Relaxed structures from a DFT study of these cases:
- MoCl5 adsorbed on bare β-Mo2N(001)
- the reaction MoCl5 → MoCl4* + Cl* on bare β-Mo2N(001)

They can include metastable forms and reference structures, such as a clean host or a free molecule. Learned potentials proposed many of the starting structures, and made any amorphous part.

A slab (Cl5Mo65N32, net moment 5.4 μB), relaxed in r2SCAN+rVV10 with the first 48 atoms held:
102
Lattice="12.0144 0 0 0 12.0144 0 0 0 25" pbc="T T F"
Mo 3.004 0 6
Mo 9.011 0 6
Mo 0 3.004 6
Mo 6.007 3.004 6
Mo 3.004 6.007 6
Mo 9.011 6.007 6
Mo 0 9.011 6
Mo 6.007 9.011 6
N 4.505 1.502 6.11
N 10.513 1.502 6.11
N 1.502 4.505 6.11
N 7.509 4.505 6.11
N 4.505 7.509 6.11
N 10.513 7.509 6.11
N 1.502 10.513 6.11
N 7.509 10.513 6.11
Mo 0 0 6.221
Mo 6.007 0 6.221
Mo 3.004 3.004 6.221
Mo 9.011 3.004 6.221
Mo 0 6.007 6.221
Mo 6.007 6.007 6.221
Mo 3.004 9.011 6.221
Mo 9.011 9.011 6.221
Mo 1.502 1.502 7.975
Mo 7.509 1.502 7.975
Mo 4.505 4.505 7.975
Mo 10.513 4.505 7.975
Mo 1.502 7.509 7.975
Mo 7.509 7.509 7.975
Mo 4.505 10.513 7.975
Mo 10.513 10.513 7.975
N 3.004 0 8.085
N 9.011 0 8.085
N 0 3.004 8.085
N 6.007 3.004 8.085
N 3.004 6.007 8.085
N 9.011 6.007 8.085
N 0 9.011 8.085
N 6.007 9.011 8.085
Mo 4.505 1.502 8.196
Mo 10.513 1.502 8.196
Mo 1.502 4.505 8.196
Mo 7.509 4.505 8.196
Mo 4.505 7.509 8.196
Mo 10.513 7.509 8.196
Mo 1.502 10.513 8.196
Mo 7.509 10.513 8.196
N 7.52 1.507 10.049
N 4.495 4.5 10.049
N 1.509 1.5 10.06
Mo 3.018 3.002 10.087
Mo 8.996 3.005 10.089
N 10.506 4.507 10.061
N 1.492 7.507 10.078
N 7.505 7.502 10.075
N 4.51 10.52 10.074
N 10.522 10.515 10.079
Mo 0.02 0.011 10.192
Mo 6.035 0.034 10.173
Mo 5.979 5.973 10.174
Mo 11.994 5.997 10.192
Mo 3 9.014 10.182
Mo 9.014 9.008 10.182
Mo 0 3.004 10.299
Mo 6.007 3.004 10.284
Mo 3 6.029 10.302
Mo 9.029 6.027 10.292
Mo 0 9.01 10.305
Mo 6.007 9.011 10.299
Mo 2.987 11.996 10.292
Mo 9.015 11.993 10.302
Mo 10.498 1.509 11.944
Mo 1.517 4.498 11.944
Mo 1.499 10.51 11.948
Mo 4.49 1.526 12.048
Mo 7.525 4.482 12.05
Mo 4.504 7.527 11.953
Mo 10.515 7.51 11.95
Mo 7.51 10.495 11.953
Mo 1.423 1.458 12.054
Mo 7.396 1.481 12.126
Mo 4.62 4.528 12.126
Mo 10.592 4.548 12.055
Mo 1.521 7.506 12.06
Mo 7.54 7.544 12.058
Mo 4.474 10.478 12.057
Mo 10.493 10.515 12.06
N 2.951 3.016 12.157
N 9.064 2.991 12.159
N 6.029 6.105 12.282
N 5.986 11.918 12.28
N 0.026 6.041 12.389
N 2.982 9.013 12.387
N 9.032 9.009 12.386
N 11.989 11.98 12.391
Mo 6.006 3.003 14.268
Cl 4.239 1.324 14.456
Cl 7.73 1.271 14.519
Cl 4.278 4.731 14.518
Cl 7.772 4.682 14.458
Cl 6.008 3.002 16.638

A slab (Cl5Mo65N32, net moment 0.1 μB), relaxed in r2SCAN+rVV10 with the first 48 atoms held:
102
Lattice="12.0144 0 0 0 12.0144 0 0 0 25" pbc="T T F"
Mo 3.004 0 6
Mo 9.011 0 6
Mo 0 3.004 6
Mo 6.007 3.004 6
Mo 3.004 6.007 6
Mo 9.011 6.007 6
Mo 0 9.011 6
Mo 6.007 9.011 6
N 4.505 1.502 6.11
N 10.513 1.502 6.11
N 1.502 4.505 6.11
N 7.509 4.505 6.11
N 4.505 7.509 6.11
N 10.513 7.509 6.11
N 1.502 10.513 6.11
N 7.509 10.513 6.11
Mo 0 0 6.221
Mo 6.007 0 6.221
Mo 3.004 3.004 6.221
Mo 9.011 3.004 6.221
Mo 0 6.007 6.221
Mo 6.007 6.007 6.221
Mo 3.004 9.011 6.221
Mo 9.011 9.011 6.221
Mo 1.502 1.502 7.975
Mo 7.509 1.502 7.975
Mo 4.505 4.505 7.975
Mo 10.513 4.505 7.975
Mo 1.502 7.509 7.975
Mo 7.509 7.509 7.975
Mo 4.505 10.513 7.975
Mo 10.513 10.513 7.975
N 3.004 0 8.085
N 9.011 0 8.085
N 0 3.004 8.085
N 6.007 3.004 8.085
N 3.004 6.007 8.085
N 9.011 6.007 8.085
N 0 9.011 8.085
N 6.007 9.011 8.085
Mo 4.505 1.502 8.196
Mo 10.513 1.502 8.196
Mo 1.502 4.505 8.196
Mo 7.509 4.505 8.196
Mo 4.505 7.509 8.196
Mo 10.513 7.509 8.196
Mo 1.502 10.513 8.196
Mo 7.509 10.513 8.196
Mo 6.056 11.963 9.932
N 4.495 4.505 10.043
N 1.501 1.511 10.087
N 7.508 1.501 10.054
Mo 3.032 2.987 10.062
N 10.501 4.514 10.08
N 1.509 7.533 10.088
N 7.501 7.494 10.086
N 4.531 10.525 10.063
N 10.52 10.52 10.089
Mo 8.976 2.989 10.205
Mo 5.989 5.97 10.202
Mo 12.004 6.026 10.19
Mo 3.014 9.046 10.202
Mo 9.027 8.991 10.181
Mo 0.032 12.011 10.221
Mo 9.001 0.018 10.306
Mo 12.003 3.022 10.302
Mo 6.034 3.076 10.28
Mo 3.002 6.014 10.312
Mo 8.996 6.006 10.307
Mo 6.002 9.017 10.293
Mo 12.002 9.013 10.308
Mo 2.963 12.001 10.277
Mo 1.436 4.506 11.944
Mo 7.51 10.517 11.924
Mo 4.603 1.461 11.966
Mo 10.491 1.511 11.961
Mo 7.515 4.539 11.976
Mo 4.518 7.512 11.955
Mo 10.512 7.525 11.966
Mo 1.553 10.575 12.021
N 6.033 11.919 12.021
Mo 1.384 1.472 12.123
Mo 7.468 1.614 12.087
N 2.945 3.091 12.149
Mo 10.498 4.534 12.06
Mo 4.56 4.611 12.111
Mo 1.46 7.476 12.067
Mo 7.512 7.589 12.067
Mo 4.328 10.486 12.084
Mo 10.452 10.52 12.072
N 9.027 3.033 12.38
N 11.961 6.02 12.399
N 6.083 6.079 12.37
N 2.95 8.898 12.355
N 9.025 9.011 12.392
N 11.93 11.968 12.387
Mo 3.5 2.17 14.037
Cl 3.012 11.41 14.079
Cl 6.131 1.851 14.215
Cl 1.042 2.722 14.257
Cl 4.068 4.531 14.519
Cl 3.616 1.673 16.317

A slab (Cl5Mo65N32, net moment 0.3 μB), relaxed in r2SCAN+rVV10 with the first 48 atoms held:
102
Lattice="12.0144 0 0 0 12.0144 0 0 0 25" pbc="T T F"
Mo 3.004 0 6
Mo 9.011 0 6
Mo 0 3.004 6
Mo 6.007 3.004 6
Mo 3.004 6.007 6
Mo 9.011 6.007 6
Mo 0 9.011 6
Mo 6.007 9.011 6
N 4.505 1.502 6.11
N 10.513 1.502 6.11
N 1.502 4.505 6.11
N 7.509 4.505 6.11
N 4.505 7.509 6.11
N 10.513 7.509 6.11
N 1.502 10.513 6.11
N 7.509 10.513 6.11
Mo 0 0 6.221
Mo 6.007 0 6.221
Mo 3.004 3.004 6.221
Mo 9.011 3.004 6.221
Mo 0 6.007 6.221
Mo 6.007 6.007 6.221
Mo 3.004 9.011 6.221
Mo 9.011 9.011 6.221
Mo 1.502 1.502 7.975
Mo 7.509 1.502 7.975
Mo 4.505 4.505 7.975
Mo 10.513 4.505 7.975
Mo 1.502 7.509 7.975
Mo 7.509 7.509 7.975
Mo 4.505 10.513 7.975
Mo 10.513 10.513 7.975
N 3.004 0 8.085
N 9.011 0 8.085
N 0 3.004 8.085
N 6.007 3.004 8.085
N 3.004 6.007 8.085
N 9.011 6.007 8.085
N 0 9.011 8.085
N 6.007 9.011 8.085
Mo 4.505 1.502 8.196
Mo 10.513 1.502 8.196
Mo 1.502 4.505 8.196
Mo 7.509 4.505 8.196
Mo 4.505 7.509 8.196
Mo 10.513 7.509 8.196
Mo 1.502 10.513 8.196
Mo 7.509 10.513 8.196
Mo 3.051 8.958 9.935
N 1.489 1.499 10.044
N 7.496 1.507 10.081
N 4.496 4.489 10.087
N 10.517 4.527 10.087
N 1.524 7.519 10.063
N 7.515 7.515 10.089
N 4.502 10.509 10.054
N 10.511 10.521 10.079
Mo 0.026 11.997 10.073
Mo 2.987 2.964 10.202
Mo 9 3.021 10.19
Mo 0.01 6.042 10.202
Mo 6.022 5.989 10.182
Mo 9.044 9.009 10.218
Mo 5.973 11.999 10.203
Mo 8.996 0.012 10.303
Mo 3.028 0.07 10.281
Mo 5.99 3 10.308
Mo 12.007 3.005 10.312
Mo 2.998 6.012 10.293
Mo 8.998 6.009 10.308
Mo 5.996 9.025 10.306
Mo 11.973 9.001 10.278
Mo 10.455 1.517 11.939
Mo 4.502 7.513 11.925
Mo 4.511 1.535 11.976
Mo 1.512 4.506 11.954
Mo 7.507 4.519 11.964
Mo 10.562 7.569 12.019
N 3.027 8.919 12.029
Mo 1.591 10.465 11.964
Mo 7.489 10.52 11.96
Mo 7.496 1.528 12.062
Mo 1.551 1.604 12.113
Mo 10.468 4.473 12.067
Mo 4.505 4.585 12.068
Mo 1.325 7.48 12.085
Mo 7.446 7.51 12.071
Mo 10.399 10.475 12.123
Mo 4.472 10.626 12.086
N 11.94 0.092 12.167
N 6.027 0.029 12.379
N 8.957 3.015 12.404
N 3.076 3.071 12.369
N 11.96 5.893 12.354
N 6.017 6.004 12.392
N 8.924 8.959 12.379
Mo 0.522 11.167 14.044
Cl 0.017 8.399 14.082
Cl 3.17 10.921 14.209
Cl 10.07 11.568 14.324
Cl 1.052 1.525 14.522
Cl 0.706 10.656 16.318

A slab (Cl5Mo65N32, net moment 0.1 μB), relaxed in r2SCAN+rVV10 with the first 48 atoms held:
102
Lattice="12.0144 0 0 0 12.0144 0 0 0 25" pbc="T T F"
Mo 3.004 0 6
Mo 9.011 0 6
Mo 0 3.004 6
Mo 6.007 3.004 6
Mo 3.004 6.007 6
Mo 9.011 6.007 6
Mo 0 9.011 6
Mo 6.007 9.011 6
N 4.505 1.502 6.11
N 10.513 1.502 6.11
N 1.502 4.505 6.11
N 7.509 4.505 6.11
N 4.505 7.509 6.11
N 10.513 7.509 6.11
N 1.502 10.513 6.11
N 7.509 10.513 6.11
Mo 0 0 6.221
Mo 6.007 0 6.221
Mo 3.004 3.004 6.221
Mo 9.011 3.004 6.221
Mo 0 6.007 6.221
Mo 6.007 6.007 6.221
Mo 3.004 9.011 6.221
Mo 9.011 9.011 6.221
Mo 1.502 1.502 7.975
Mo 7.509 1.502 7.975
Mo 4.505 4.505 7.975
Mo 10.513 4.505 7.975
Mo 1.502 7.509 7.975
Mo 7.509 7.509 7.975
Mo 4.505 10.513 7.975
Mo 10.513 10.513 7.975
N 3.004 0 8.085
N 9.011 0 8.085
N 0 3.004 8.085
N 6.007 3.004 8.085
N 3.004 6.007 8.085
N 9.011 6.007 8.085
N 0 9.011 8.085
N 6.007 9.011 8.085
Mo 4.505 1.502 8.196
Mo 10.513 1.502 8.196
Mo 1.502 4.505 8.196
Mo 7.509 4.505 8.196
Mo 4.505 7.509 8.196
Mo 10.513 7.509 8.196
Mo 1.502 10.513 8.196
Mo 7.509 10.513 8.196
Mo 6.056 11.963 9.934
N 4.495 4.505 10.044
N 1.502 1.511 10.082
N 7.508 1.501 10.054
Mo 3.031 2.987 10.069
N 10.502 4.513 10.081
N 1.508 7.533 10.088
N 7.502 7.494 10.086
N 4.531 10.525 10.064
N 10.521 10.52 10.089
Mo 8.978 2.988 10.204
Mo 5.99 5.969 10.202
Mo 12.004 6.026 10.19
Mo 3.014 9.046 10.202
Mo 9.026 8.992 10.181
Mo 0.033 12.013 10.219
Mo 9.001 0.017 10.305
Mo 12.002 3.019 10.302
Mo 6.033 3.075 10.281
Mo 3 6.013 10.312
Mo 8.995 6.006 10.308
Mo 6.003 9.018 10.293
Mo 12.002 9.013 10.307
Mo 2.964 12.004 10.277
Mo 1.442 4.517 11.94
Mo 7.508 10.518 11.924
Mo 4.598 1.457 11.965
Mo 10.493 1.51 11.962
Mo 7.515 4.539 11.976
Mo 4.518 7.511 11.954
Mo 10.512 7.524 11.965
Mo 1.551 10.573 12.019
N 6.031 11.922 12.027
Mo 1.387 1.467 12.123
Mo 7.473 1.615 12.087
Mo 10.501 4.532 12.061
Mo 4.557 4.609 12.112
Mo 1.458 7.477 12.067
Mo 7.51 7.589 12.068
Mo 4.328 10.485 12.085
Mo 10.451 10.515 12.071
N 2.935 3.095 12.16
N 9.03 3.034 12.378
N 11.962 6.019 12.402
N 6.081 6.077 12.37
N 2.949 8.897 12.354
N 9.022 9.009 12.392
N 11.929 11.964 12.382
Mo 3.517 2.163 14.041
Cl 3.016 11.406 14.08
Cl 6.161 1.892 14.212
Cl 1.052 2.612 14.302
Cl 4.061 4.531 14.521
Cl 3.678 1.656 16.318

A slab (Cl5Mo65N32, net moment 4.5 μB), relaxed in r2SCAN+rVV10 with the first 48 atoms held:
102
Lattice="12.0144 0 0 0 12.0144 0 0 0 25" pbc="T T F"
Mo 3.004 0 6
Mo 9.011 0 6
Mo 0 3.004 6
Mo 6.007 3.004 6
Mo 3.004 6.007 6
Mo 9.011 6.007 6
Mo 0 9.011 6
Mo 6.007 9.011 6
N 4.505 1.502 6.11
N 10.513 1.502 6.11
N 1.502 4.505 6.11
N 7.509 4.505 6.11
N 4.505 7.509 6.11
N 10.513 7.509 6.11
N 1.502 10.513 6.11
N 7.509 10.513 6.11
Mo 0 0 6.221
Mo 6.007 0 6.221
Mo 3.004 3.004 6.221
Mo 9.011 3.004 6.221
Mo 0 6.007 6.221
Mo 6.007 6.007 6.221
Mo 3.004 9.011 6.221
Mo 9.011 9.011 6.221
Mo 1.502 1.502 7.975
Mo 7.509 1.502 7.975
Mo 4.505 4.505 7.975
Mo 10.513 4.505 7.975
Mo 1.502 7.509 7.975
Mo 7.509 7.509 7.975
Mo 4.505 10.513 7.975
Mo 10.513 10.513 7.975
N 3.004 0 8.085
N 9.011 0 8.085
N 0 3.004 8.085
N 6.007 3.004 8.085
N 3.004 6.007 8.085
N 9.011 6.007 8.085
N 0 9.011 8.085
N 6.007 9.011 8.085
Mo 4.505 1.502 8.196
Mo 10.513 1.502 8.196
Mo 1.502 4.505 8.196
Mo 7.509 4.505 8.196
Mo 4.505 7.509 8.196
Mo 10.513 7.509 8.196
Mo 1.502 10.513 8.196
Mo 7.509 10.513 8.196
N 1.494 1.487 10.048
Mo 8.993 3.031 9.996
Mo 8.992 9.01 9.978
Mo 11.991 0.012 10.083
N 7.516 1.513 10.056
N 4.502 4.505 10.093
N 10.522 4.493 10.054
N 1.494 7.5 10.078
N 7.507 7.513 10.059
N 4.51 10.524 10.083
N 10.523 10.517 10.088
Mo 6.042 0.026 10.214
Mo 2.979 2.983 10.189
Mo 0 5.982 10.199
Mo 6.01 6.024 10.185
Mo 3.009 9.002 10.175
Mo 3.011 0.018 10.32
Mo 0.028 3.009 10.307
Mo 6.014 2.989 10.312
Mo 2.994 6.005 10.306
Mo 8.99 5.982 10.281
Mo 0.003 9.033 10.313
Mo 6.001 9.015 10.29
Mo 9.019 11.978 10.31
Mo 7.52 4.512 11.932
Mo 10.494 7.494 11.9
Mo 7.492 10.466 11.936
Mo 4.533 1.494 11.965
Mo 1.506 4.545 11.957
Mo 10.559 4.576 12.044
Mo 7.449 7.419 12.049
Mo 4.509 7.512 11.951
N 8.965 8.949 12.049
Mo 1.517 10.499 11.985
Mo 7.573 1.396 12.096
Mo 10.429 1.473 12.108
Mo 1.598 1.667 12.101
N 8.993 3.092 12.075
Mo 4.544 4.524 12.072
Mo 1.503 7.552 12.06
Mo 4.513 10.501 12.063
N 0.098 0.041 12.192
Mo 10.446 10.486 12.2
N 3.054 8.985 12.338
N 3.095 3.087 12.359
N 5.982 5.992 12.397
N 0.03 6.053 12.39
N 5.995 11.992 12.386
Mo 11.295 0.03 14.17
Cl 8.979 1.255 14.268
Cl 1.049 1.876 14.458
Cl 9.917 10.108 14.53
Cl 1.309 10.589 14.452
Cl 11.183 0.307 16.505

A slab (Cl5Mo65N32, net moment 0.1 μB), relaxed in r2SCAN+rVV10 with the first 48 atoms held:
102
Lattice="12.0144 0 0 0 12.0144 0 0 0 25" pbc="T T F"
Mo 3.004 0 6
Mo 9.011 0 6
Mo 0 3.004 6
Mo 6.007 3.004 6
Mo 3.004 6.007 6
Mo 9.011 6.007 6
Mo 0 9.011 6
Mo 6.007 9.011 6
N 4.505 1.502 6.11
N 10.513 1.502 6.11
N 1.502 4.505 6.11
N 7.509 4.505 6.11
N 4.505 7.509 6.11
N 10.513 7.509 6.11
N 1.502 10.513 6.11
N 7.509 10.513 6.11
Mo 0 0 6.221
Mo 6.007 0 6.221
Mo 3.004 3.004 6.221
Mo 9.011 3.004 6.221
Mo 0 6.007 6.221
Mo 6.007 6.007 6.221
Mo 3.004 9.011 6.221
Mo 9.011 9.011 6.221
Mo 1.502 1.502 7.975
Mo 7.509 1.502 7.975
Mo 4.505 4.505 7.975
Mo 10.513 4.505 7.975
Mo 1.502 7.509 7.975
Mo 7.509 7.509 7.975
Mo 4.505 10.513 7.975
Mo 10.513 10.513 7.975
N 3.004 0 8.085
N 9.011 0 8.085
N 0 3.004 8.085
N 6.007 3.004 8.085
N 3.004 6.007 8.085
N 9.011 6.007 8.085
N 0 9.011 8.085
N 6.007 9.011 8.085
Mo 4.505 1.502 8.196
Mo 10.513 1.502 8.196
Mo 1.502 4.505 8.196
Mo 7.509 4.505 8.196
Mo 4.505 7.509 8.196
Mo 10.513 7.509 8.196
Mo 1.502 10.513 8.196
Mo 7.509 10.513 8.196
Mo 5.956 0.049 9.936
N 10.511 10.502 10.044
N 1.487 1.495 10.087
N 7.507 1.5 10.055
N 4.513 4.514 10.089
N 10.519 4.495 10.082
N 1.525 7.515 10.088
N 7.518 7.509 10.076
Mo 8.994 9.036 10.076
N 4.518 10.537 10.064
Mo 2.985 3.019 10.182
Mo 8.996 2.971 10.203
Mo 0.018 5.995 10.189
Mo 6.006 6.041 10.217
Mo 3.039 9.021 10.201
Mo 11.974 11.998 10.202
Mo 9.081 0.025 10.283
Mo 0 2.989 10.311
Mo 6.023 2.994 10.306
Mo 3.007 5.995 10.307
Mo 9.024 5.995 10.304
Mo 0.004 9.007 10.311
Mo 6 8.973 10.278
Mo 3.011 12.012 10.293
Mo 4.512 1.499 11.925
Mo 10.534 7.454 11.936
N 5.919 0.024 12.033
Mo 10.545 1.508 11.975
Mo 1.515 4.505 11.963
Mo 7.518 4.487 11.96
Mo 4.566 7.558 12.018
Mo 1.502 10.524 11.951
Mo 7.46 10.6 11.963
Mo 1.581 1.501 12.069
Mo 7.623 1.471 12.087
Mo 4.505 4.442 12.071
Mo 10.537 4.495 12.063
Mo 7.469 7.398 12.123
Mo 1.47 7.466 12.067
Mo 4.476 10.336 12.085
Mo 10.615 10.561 12.114
N 9.106 8.933 12.172
N 0.068 0.072 12.37
N 3 3.012 12.393
N 9.041 3.026 12.379
N 5.955 5.921 12.377
N 0.012 5.955 12.404
N 2.889 8.958 12.354
Mo 8.165 9.546 14.046
Cl 5.394 9.034 14.081
Cl 7.943 0.185 14.209
Cl 8.516 7.079 14.343
Cl 10.54 10.062 14.523
Cl 7.649 9.748 16.318

A slab (Cl5Mo65N32, net moment 1.5 μB), relaxed in r2SCAN+rVV10 with the first 48 atoms held:
102
Lattice="12.0144 0 0 0 12.0144 0 0 0 25" pbc="T T F"
Mo 3.004 0 6
Mo 9.011 0 6
Mo 0 3.004 6
Mo 6.007 3.004 6
Mo 3.004 6.007 6
Mo 9.011 6.007 6
Mo 0 9.011 6
Mo 6.007 9.011 6
N 4.505 1.502 6.11
N 10.513 1.502 6.11
N 1.502 4.505 6.11
N 7.509 4.505 6.11
N 4.505 7.509 6.11
N 10.513 7.509 6.11
N 1.502 10.513 6.11
N 7.509 10.513 6.11
Mo 0 0 6.221
Mo 6.007 0 6.221
Mo 3.004 3.004 6.221
Mo 9.011 3.004 6.221
Mo 0 6.007 6.221
Mo 6.007 6.007 6.221
Mo 3.004 9.011 6.221
Mo 9.011 9.011 6.221
Mo 1.502 1.502 7.975
Mo 7.509 1.502 7.975
Mo 4.505 4.505 7.975
Mo 10.513 4.505 7.975
Mo 1.502 7.509 7.975
Mo 7.509 7.509 7.975
Mo 4.505 10.513 7.975
Mo 10.513 10.513 7.975
N 3.004 0 8.085
N 9.011 0 8.085
N 0 3.004 8.085
N 6.007 3.004 8.085
N 3.004 6.007 8.085
N 9.011 6.007 8.085
N 0 9.011 8.085
N 6.007 9.011 8.085
Mo 4.505 1.502 8.196
Mo 10.513 1.502 8.196
Mo 1.502 4.505 8.196
Mo 7.509 4.505 8.196
Mo 4.505 7.509 8.196
Mo 10.513 7.509 8.196
Mo 1.502 10.513 8.196
Mo 7.509 10.513 8.196
N 7.519 1.508 10.045
N 1.514 1.508 10.075
Mo 8.996 2.999 10.097
N 4.512 4.514 10.058
N 10.509 4.512 10.056
Mo 6.009 5.999 10.079
N 1.498 7.511 10.079
N 7.495 7.494 10.074
N 4.507 10.528 10.07
N 10.517 10.497 10.069
Mo 6.02 0.041 10.162
Mo 3.043 3.028 10.18
Mo 11.991 6.018 10.19
Mo 2.995 9.025 10.181
Mo 9 8.976 10.164
Mo 0.016 12.01 10.173
Mo 6.013 3.008 10.293
Mo 12.003 3.005 10.294
Mo 3.003 6.019 10.299
Mo 9.049 6.039 10.285
Mo 0.033 9.039 10.303
Mo 6.012 8.993 10.299
Mo 2.968 11.978 10.291
Mo 9.022 12.004 10.286
Mo 10.5 1.522 11.938
Mo 4.539 7.48 11.95
Mo 7.491 10.515 11.932
Mo 1.483 4.508 11.952
Mo 7.472 4.481 12.019
Mo 10.49 7.495 11.989
Mo 1.506 10.514 11.957
Mo 10.531 10.589 12.042
Mo 1.43 1.497 12.056
Mo 4.481 1.471 12.063
Mo 7.402 1.478 12.116
Mo 4.462 4.366 12.127
Mo 10.571 4.548 12.051
N 6.012 6.057 12.149
Mo 1.563 7.493 12.056
Mo 7.709 7.577 12.109
Mo 4.504 10.417 12.051
N 9.059 2.988 12.175
N 2.889 2.976 12.291
N 9.068 9.154 12.288
N 5.969 11.92 12.266
N 0.009 0.004 12.389
N 0.038 6.034 12.359
N 2.992 8.999 12.389
Mo 5.931 2.909 14.111
Cl 9.387 7.053 14.155
Cl 4.244 1.23 14.528
Cl 7.597 4.548 14.487
Cl 7.651 1.246 14.563
Cl 4.288 4.648 14.57
